## ZnCaS2 (No. 59)
WC results
remark: doubtful
hole conductivity effective mass (directional harmonic mean): 0.489 m_e

## Cd2HgS2Te (Imm2)
TPSS results
remark: doubtful: the gap is so narrow that the bands may be inverted
hole conductivity effective mass (directional harmonic mean): 0.107 m_e

## SnMgK2Te4 (No. 121)
r²SCAN results
hole conductivity effective mass (directional harmonic mean): 0.650 m_e

## Sr6Se2TeS3 (No. 8)
HSE results
hole conductivity effective mass (directional harmonic mean): 0.525 m_e
ΔH_mix relative to Sr3SeTe2 (P-3m1) and Sr3SeS2 (P-3m1): 22.52 meV/atom

## Zn2Cd2S3Se (No. 8)
r²SCAN results
hole conductivity effective mass (directional harmonic mean): 0.409 m_e
G_Hill: 22.93 GPa
E_Hill: 61.55 GPa
Hill-averaged Poisson ratio: 0.342
speed of sound (longitudinal, polycrystalline): 4.485 km s⁻¹
S-wave velocity of the polycrystalline material: 2.196 km s⁻¹

## GaInSe2 (No. 51), isolated sheet, 2-layer
r²SCAN+D4 results
hole conductivity effective mass (directional harmonic mean): 3.068 m_e

## BiAsSe3 (R3m)
LDA results
hole conductivity effective mass (directional harmonic mean): 0.288 m_e

## Ge2SeTe (No. 160)
LDA results
hole conductivity effective mass (directional harmonic mean): 0.248 m_e

## GeO2 (No. 72)
r²SCAN results
remark: doubtful
hole conductivity effective mass (directional harmonic mean): 3.749 m_e

## Al2GeTe (No. 122)
HSE results
hole conductivity effective mass (directional harmonic mean): 0.228 m_e

## ZnCN2 (No. 166)
r²SCAN results
remark: doubtful
hole conductivity effective mass (directional harmonic mean): 0.877 m_e

## TiHf3Se8 (No. 1)
GGA-PBEsol results
remark: doubtful: the gap is so narrow that the bands may be inverted
hole conductivity effective mass (directional harmonic mean): 0.243 m_e

## rhombohedral TiBaO3 (No. 160)
r²SCAN results
remark: doubtful
hole conductivity effective mass (directional harmonic mean): 1.679 m_e

## PbGe3O8 (No. 3)
SCAN results
remark: doubtful
hole conductivity effective mass (directional harmonic mean): 2.391 m_e

## Cs2HfBr4ClI (I4mm)
GGA-PBEsol results
hole conductivity effective mass (directional harmonic mean): 0.791 m_e
G_Hill: 5.89 GPa
E_Hill: 14.88 GPa
elastic stiffness coefficient c11: 18.77 GPa
elastic stiffness coefficient c12: 4.79 GPa
elastic stiffness coefficient c13: 7.76 GPa

## Mg5S3Te2 (No. 71)
TASK results
hole conductivity effective mass (directional harmonic mean): 0.418 m_e